{"compound": "pristine (-111) facet of m-HfO2", "system": "surface Hf atom (bonded to 5 O, and to F of the adsorbate; 1.0 Å below the adsorbate-free surface's top heavy atom) beside the adsorbed product of the step WF5* → WF4* + F* (earlier: WF6 dissociates at its bond to F), coverage = 0.76/nm2", "method": "HSE06 ΔSCF on r2SCAN+rVV10 geometries", "remark": "its lab check passed, but had no case like this; its calibration, in a metal, may not carry over; the product may have lower forms; less sure for a transition metal in a compound", "Hf 4f7/2 BE (vs. E_vac of the adsorbate-free surface, one-point calibration to experiment) [eV]": 22.04}